formula  space group  case  functional  remark  result
hafnon (HfO<sub>4</sub>Si)  -  vacant Hf site, M<sub>tot</sub> = 0 μ_B at q = 0, M<sub>tot</sub> = 1 μ_B at q = -1  DFT (r2SCAN)  one charge is never the lowest (negative U); from an extrapolated curve; such values missed their lab check  lattice relaxation energy in charge state 0, starting from the relaxed structure of charge state -1 1.20 eV
monoclinic ZrO2  P21/c  vacancy of Zr, net spin 0 μB at charge 0 and 1 μB at charge -1  DFT (r2SCAN)  a lower electronic state was found; from an extrapolated curve; such values missed their lab check  lattice relaxation energy in charge state -1, starting from the relaxed structure of charge state 0 3.63 eV
β-N<sub>4</sub>Si<sub>3</sub>  -  antisite Si on the N sublattice next to a vacant N site, N sites with 3 Si ligands, mean bond length 1.73 Å, and 3 Si ligands, mean bond length 1.74 Å, net spin moment 1 μB when the charge is +1 and 0 μB when it is 0, metastable geometry at charge +1  hybrid DFT (HSE06)  such values missed their lab check  lattice relaxation energy in charge state +1, starting from the relaxed structure of charge state 0 0.82 eV; Huang–Rhys factor S for relaxation in charge state +1 from the geometry of charge state 0 16; 1D effective phonon energy ħΩ, charge +1, +1/0 CCD 43 meV; lattice relaxation energy in charge state 0, starting from the relaxed structure of charge state +1 0.97 eV; Huang–Rhys factor S for relaxation in charge state 0 from the geometry of charge state +1 17; 1D effective phonon energy ħΩ, charge 0, +1/0 CCD 49 meV
w-AlN  -  Y-on-Al substitution next to a vacant Al site, M<sub>tot</sub> = 2 μ_B at q = +1, M<sub>tot</sub> = 3 μ_B at q = 0, metastable state at q = 0  DFT (r2SCAN)  the same atoms are lower as another defect; a lower electronic state was found; such values missed their lab check  lattice relaxation energy in charge state +1, starting from the relaxed structure of charge state 0 1.20 eV; Huang–Rhys factor S for relaxation in charge state +1 from the geometry of charge state 0 26; 1D effective phonon energy ħΩ, charge +1, +1/0 CCD 41 meV; lattice relaxation energy in charge state 0, starting from the relaxed structure of charge state +1 1.13 eV; Huang–Rhys factor S for relaxation in charge state 0 from the geometry of charge state +1 24; 1D effective phonon energy ħΩ, charge 0, +1/0 CCD 43 meV
baddeleyite-type HfO<sub>2</sub>  -  Br-on-O substitution, O site with Hf coordination number 3 and average bond distance 2.08 Å, supercell moment 1 μB for charge +2, 0 μB for charge +1  hybrid DFT (HSE06)  it has rearranged away from the named sites; one charge is never the lowest (negative U); from an extrapolated curve; such values missed their lab check  lattice relaxation energy in charge state +2, starting from the relaxed structure of charge state +1 1.14 eV; Huang–Rhys factor S for relaxation in charge state +2 from the geometry of charge state +1 43
alpha-quartz O<sub>2</sub>Si  -  Mg-on-Si substitution, M<sub>tot</sub> = 1 μ_B at q = +1, M<sub>tot</sub> = 0 μ_B at q = 0  DD-r²SCAN  it has rearranged away from the named sites; the same atoms are lower as another defect; such values missed their lab check  lattice relaxation energy in charge state +1, starting from the relaxed structure of charge state 0 1.66 eV; Huang–Rhys factor S for relaxation in charge state +1 from the geometry of charge state 0 46; 1D effective phonon energy ħΩ, charge +1, +1/0 CCD 31 meV; lattice relaxation energy in charge state 0, starting from the relaxed structure of charge state +1 1.80 eV; Huang–Rhys factor S for relaxation in charge state 0 from the geometry of charge state +1 44; 1D effective phonon energy ħΩ, charge 0, +1/0 CCD 35 meV
cubic Y2O3  Ia-3  vacancy of O, net spin 0 μB at charge +2 and 1 μB at charge +1  DFT (r2SCAN)  such values missed their lab check  lattice relaxation energy in charge state +2, starting from the relaxed structure of charge state +1 0.96 eV; Huang–Rhys factor S for relaxation in charge state +2 from the geometry of charge state +1 27; 1D effective phonon energy ħΩ, charge +2, +2/+1 CCD 29 meV; lattice relaxation energy in charge state +1, starting from the relaxed structure of charge state +2 0.99 eV; Huang–Rhys factor S for relaxation in charge state +1 from the geometry of charge state +2 26; 1D effective phonon energy ħΩ, charge +1, +2/+1 CCD 31 meV
α-Al2O3  R-3c  interstitial Au, net spin 1 μB at charge +2 and 0 μB at charge +1  DFT (r2SCAN)  the same atoms are lower as another defect; it has rearranged away from the named sites; such values missed their lab check  lattice relaxation energy in charge state +2, starting from the relaxed structure of charge state +1 1.22 eV; Huang–Rhys factor S for relaxation in charge state +2 from the geometry of charge state +1 54; 1D effective phonon energy ħΩ, charge +2, +2/+1 CCD 17 meV; lattice relaxation energy in charge state +1, starting from the relaxed structure of charge state +2 1.56 eV; Huang–Rhys factor S for relaxation in charge state +1 from the geometry of charge state +2 71; 1D effective phonon energy ħΩ, charge +1, +2/+1 CCD 17 meV